Crystal, Case, Method, Remark, Thermodynamic transition level (-1/-2) with respect to the valence band maximum of orthorhombic HfO2 [eV]
O interstitial defect in the vicinity of the orthorhombic HfO2(100)/a-SiO2 interface, "0.1 Å into the orthorhombic HfO2 from interface 1, bonded to 4 Hf at charge +1, bonded to 3 Hf at charge -2", r²SCAN, one site in one model; a metastable level in HSE06; its depth differs with its charge; the same calculation in HSE06 missed its lab check, 1.21